[r2SCAN meta-GGA] PtPdGeSi (Pmc21), +1.6% uniaxial strain along [001]: longest Pt bond length in the first coordination shell = 2.956 Å, average Poisson strain = -0.519 %
[SevenNet-l3i5 (machine-learned potential)] Zr6CB5 (C2/m, monoclinic): atomic volume = 14.5 Å³ per atom
[PBEsol+D3(BJ)-ATM] ScSbSe3 (Pnma): electron effective mass = 0.33 mₑ
[DFT (PBE)] Si (C2/m, monoclinic), +2.4% uniaxial strain along [100]: reciprocal of the direction-averaged inverse hole effective mass = 0.246 mₑ, strain energy per atom = 4.479 meV atom⁻¹, σ_uniaxial (tensile > 0) = 2.839 GPa [experiment: unstrained Si (phase not stated): hole mass 0.16 m_e (smallest effective mass)]
[r2SCAN meta-GGA] marcasite-type OsP2 (Pnnm, orthorhombic), +2% uniaxial strain along [100], other dimensions held (remark: doubtful): total (electronic + ionic) dielectric constant = 28.4
[PET-OMat-S (machine-learned potential)] La2NiSiO6 (P4/mmm): lowest ω_opt(Γ) (< 0 if imaginary) = -170.5 cm⁻¹
[DFT (PBE)] CoTiSn (P63/mmc): volumetric mass density = 7.961 g/cc, average nearest-neighbour interatomic distance = 2.628 Å, a-axis lattice constant = 4.431 Å, cell parameter along the c axis = 5.532 Å, average nearest-neighbor distance at the 11-coordinate Co site = 2.787 Å
[DFT (PBE)] Y2CdS4 (I-42d): atomic volume = 24.7 Å³ per atom
[GW (G0W0@PBE)] ordered Ga0.25Al0.75As (Amm2, orthorhombic), -2.4% biaxial strain in the (100) plane: calculated minimum vertical band gap = 1.661 eV [experiment: unstrained Ga0.25Al0.75As (alloy, F-43m): smallest direct gap 2.42 eV (300 K, Schottky barrier photoresponse)]
[DFT (PBE)] PtPd2NiSi4 (Pm, monoclinic): atomic volume = 14.5 Å³ per atom
[PBE+D3(BJ)] ordered SnS0.6Se1.4 (Cm, monoclinic), +0.8% biaxial strain in the (010) plane: strain energy per atom = 0.691 meV atom⁻¹, mean in-plane stress σ∥ (positive = tensile) = 0.588 GPa
[PBE+U] Zn2InCrO5 (P6_3/mmc, hexagonal): a-axis lattice constant = 3.355 Å, cell parameter along the c axis = 22.83 Å
[PET-OMat-S (machine-learned potential)] HfPtSi2 (Pmn2_1, orthorhombic), -3% biaxial strain in the (100) plane: strain energy per atom = 17.99 meV atom⁻¹, mean in-plane stress σ∥ (positive = tensile) = -6.252 GPa
[PET-OMAD-S (machine-learned potential)] ordered ZnS0.5Se0.5 (P-4m2, tetragonal): arithmetic mean of the Voigt and Reuss shear moduli = 30.70 GPa, Hill Young's modulus EH = 80.24 GPa, elastic stiffness c11 = 119.9 GPa, elastic stiffness c12 = 32.30 GPa, elastic stiffness c13 = 56.35 GPa, elastic stiffness c33 = 93.40 GPa
[r2SCAN+D3(BJ)] AuO2F6 (P-1), -1% uniaxial strain along [100]: longest Au bond length in the first coordination shell = 1.920 Å, average Poisson strain = 0.295 %
[DFT-LDA] ZnHgTe2 (P3m1): ΔHf = -0.26 eV per atom